DFT results

bare Ru(0001), reaction RuCpEt(CO)2 → C9H9O2Ru* + H* (by C-H scission; RuCpEt(CO)2 = dicarbonyl(cyclopentadienyl)(ethyl)ruthenium) at a full inhibitor layer of acetic acid (bound by AcOH → C2H3O2* + ½ H2; 7.6 per nm²), 1.57 nm² cell, gas at 10 Pa by transition-state theory on r2SCAN+rVV10 (remark: not checked against measurements; from a constrained structure, not a true saddle; the inhibitors move aside, over an unknown barrier; with estimated vibrations) → lg(A/s⁻¹) for the forward reaction of the adsorbed reactant, T = 250 °C 11.0, decadic logarithm of the rate coefficient in s⁻¹ for reaction out of the adsorbed state at 250 °C -21.9
amorphous SiO2 dried to 1.4 free OH per nm², with strained Si atoms exposed, reaction GeCl4 → GeCl3* + Cl*, 1.45 nm² surface unit cell, gas-phase pressure of 10 Pa by transition-state theory on r2SCAN+rVV10 (remark: this method missed its lab check on sticking probabilities; one patch of a glass that a learned potential made; the slab has a lower form; with estimated vibrations) → lg(A/s⁻¹) for the forward reaction of the adsorbed reactant, T = 250 °C 11.7, decadic logarithm of the rate coefficient in s⁻¹ for reaction out of the adsorbed state at 250 °C 7.1
a-Ta2O5 (4.7 OH/nm²), reaction RuCpEt(CO)2 → Ru(C5H5)Et(CO)* + CO (RuCpEt(CO)2 = dicarbonyl(cyclopentadienyl)(ethyl)ruthenium), 1.27 nm² surface unit cell, gas-phase pressure of 10 Pa by transition-state theory on r2SCAN+rVV10 (remark: this method missed its lab check on sticking probabilities; one patch of a glass that a learned potential made; the saddle may be that of another motion; the slab has a lower form; with estimated vibrations) → lg(A/s⁻¹) for the forward reaction of the adsorbed reactant, T = 250 °C 12.5, decadic logarithm of the rate coefficient in s⁻¹ for reaction out of the adsorbed state at 250 °C -7.5
clean TiN (100) facet, reaction RuCp2 → C10H9Ru* + H* (by C-H scission, with the H going to the surface's N; RuCp2 = bis(cyclopentadienyl)ruthenium) at a full inhibitor layer of butanethiol (bound by BuSH → C4H9S* + ½ H2; 5.6 per nm²), 1.78 nm² surface unit cell, gas-phase pressure of 10 Pa by transition-state theory on r2SCAN+rVV10 (remark: not checked against measurements; from a constrained structure, not a true saddle; the inhibitors move aside, over an unknown barrier; the reference layer relaxed to a lower form; with estimated vibrations) → lg(A/s⁻¹) for the forward reaction of the adsorbed reactant, T = 250 °C 12.8, decadic logarithm of the rate coefficient in s⁻¹ for reaction out of the adsorbed state at 250 °C -50.2